Simulation summary

r²SCAN+SOC run on Hg5 Se1 Te4 (R3m, #160) (remark: The undoped crystal's own electrons and holes change the coefficient by 10 μV/K or more up to 10¹⁹ per cm³ at 300 K, up to 10²⁰ at 600 K and up to 10²⁰ at 900 K, and the second set's often at heavier doping and lower temperature too. Those values, of which some even have their sign reversed, hang on the overlap, and on giving electrons and holes the same relaxation time. r2SCAN can close a real gap. HSE06 gives these bands a gap of 0.01 eV) finished: intrinsic carrier concentration n_i at T = 300 K = 4.9e+18 per cm³, intrinsic carrier concentration n_i at T = 600 K = 1.7e+19 per cm³, intrinsic carrier concentration n_i at T = 900 K = 3.4e+19 per cm³
HSE06+SOC run on Mg3 Nb6 O11 (P-3m1, #164) finished: intrinsic carrier concentration n_i at T = 600 K = 3.2e+15 per cm³, intrinsic carrier concentration n_i at T = 900 K = 3.1e+17 per cm³
HSE06+SOC run on Ag2 Ge1 Hg1 Se2 Te2 (Fmm2, #42) finished: intrinsic carrier concentration n_i at T = 300 K = 3.4e+16 per cm³, intrinsic carrier concentration n_i at T = 600 K = 8.6e+17 per cm³, intrinsic carrier concentration n_i at T = 900 K = 4.4e+18 per cm³
HSE06+SOC run on Al4 Ga1 Sb5 (Imm2, #44) finished: intrinsic carrier concentration n_i at T = 900 K = 1.3e+16 per cm³
r²SCAN+SOC run on Mg5 Sb4 Sr1 (P-3m1, #164) (remark: The undoped crystal's own electrons and holes change the coefficient by 10 μV/K or more up to 10¹⁸ per cm³ at 600 K and up to 10¹⁹ at 900 K, and the second set's often at heavier doping and lower temperature too. Those values hang on the gap, and on giving electrons and holes the same relaxation time. r2SCAN usually makes a gap too narrow. HSE06 gives these bands a gap of 0.71 eV) finished: intrinsic carrier concentration n_i at T = 600 K = 7.5e+16 per cm³, intrinsic carrier concentration n_i at T = 900 K = 1.3e+18 per cm³
HSE06+SOC run on Ag3 Cu1 In4 Te8 (P-4, #81) finished: intrinsic carrier concentration n_i at T = 600 K = 5.2e+15 per cm³, intrinsic carrier concentration n_i at T = 900 K = 1.3e+17 per cm³
r²SCAN+SOC run on osmium ditelluride (OsTe2) (Pnnm, #58) (remark: The undoped crystal's own electrons and holes change the coefficient by 10 μV/K or more up to 10¹⁹ per cm³ at 900 K, and the second set's often at heavier doping and lower temperature too. Those values hang on the gap, and on giving electrons and holes the same relaxation time. r2SCAN usually makes a gap too narrow. HSE06 gives these bands a gap of 1.07 eV) finished: intrinsic carrier concentration n_i at T = 600 K = 5.6e+16 per cm³, intrinsic carrier concentration n_i at T = 900 K = 1.4e+18 per cm³
r²SCAN+SOC run on Ba4 S1 Se1 Te2 (P2/m, #10) finished: intrinsic carrier concentration n_i at T = 900 K = 1.7e+15 per cm³
r²SCAN+SOC run on As6 Ba1 Sr1 (Cm, #8) (remark: The undoped crystal's own electrons and holes change the coefficient by 10 μV/K or more up to 10²⁰ per cm³ at 300 K, up to 10²⁰ at 600 K and up to 10²⁰ at 900 K, and the second set's often at heavier doping and lower temperature too. Those values, of which some even have their sign reversed, hang on the overlap, and on giving electrons and holes the same relaxation time. r2SCAN can close a real gap. HSE06 gives these bands a gap of 0.03 eV) finished: intrinsic carrier concentration n_i at T = 300 K = 8.3e+19 per cm³, intrinsic carrier concentration n_i at T = 600 K = 1.1e+20 per cm³, intrinsic carrier concentration n_i at T = 900 K = 1.5e+20 per cm³
HSE06+SOC run on plumbic oxide (PbO2) (Pnma, #62) finished: intrinsic carrier concentration n_i at T = 300 K = 1.2e+15 per cm³, intrinsic carrier concentration n_i at T = 600 K = 5.4e+17 per cm³, intrinsic carrier concentration n_i at T = 900 K = 5.2e+18 per cm³
HSE06+SOC run on Ba3 Ge2 Mg1 (Ibam, #72) finished: intrinsic carrier concentration n_i at T = 300 K = 1.6e+15 per cm³, intrinsic carrier concentration n_i at T = 600 K = 6.5e+17 per cm³, intrinsic carrier concentration n_i at T = 900 K = 7.3e+18 per cm³
r²SCAN+SOC run on rock-salt ScN (Fm-3m) (remark: The undoped crystal's own electrons and holes change the coefficient by 10 μV/K or more up to 10¹⁹ per cm³ at 600 K and up to 10²⁰ at 900 K, and the second set's often at heavier doping and lower temperature too. Those values, of which some even have their sign reversed, hang on the gap, and on giving electrons and holes the same relaxation time. r2SCAN usually makes a gap too narrow. HSE06 gives these bands a gap of 0.91 eV) finished: intrinsic carrier concentration n_i at T = 300 K = 3.6e+16 per cm³, intrinsic carrier concentration n_i at T = 600 K = 2.4e+18 per cm³, intrinsic carrier concentration n_i at T = 900 K = 1.3e+19 per cm³
HSE06+SOC run on BaAlSiH (P3m1) finished: intrinsic carrier concentration n_i at T = 600 K = 1.3e+15 per cm³, intrinsic carrier concentration n_i at T = 900 K = 1.1e+17 per cm³
r²SCAN+SOC run on hexagonal GeSb2Te4 (R-3m) (remark: The undoped crystal's own electrons and holes change the coefficient by 10 μV/K or more up to 10¹⁸ per cm³ at 300 K, up to 10¹⁹ at 600 K and up to 10²⁰ at 900 K, and the second set's often at heavier doping and lower temperature too. Those values hang on the gap, and on giving electrons and holes the same relaxation time. r2SCAN usually makes a gap too narrow. HSE06 gives these bands a gap of 0.21 eV) finished: intrinsic carrier concentration n_i at T = 300 K = 3.4e+17 per cm³, intrinsic carrier concentration n_i at T = 600 K = 4.7e+18 per cm³, intrinsic carrier concentration n_i at T = 900 K = 2.1e+19 per cm³
DFT-HSE06 run on Er1 P1 Pd1 (Pnma, #62) finished: intrinsic carrier concentration n_i at T = 300 K = 1.2e+19 per cm³, intrinsic carrier concentration n_i at T = 600 K = 3.4e+19 per cm³, intrinsic carrier concentration n_i at T = 900 K = 6.3e+19 per cm³
HSE06+SOC run on Pb1 Se3 (P21/m, #11) finished: intrinsic carrier concentration n_i at T = 300 K = 8.3e+15 per cm³, intrinsic carrier concentration n_i at T = 600 K = 1.3e+18 per cm³, intrinsic carrier concentration n_i at T = 900 K = 1.1e+19 per cm³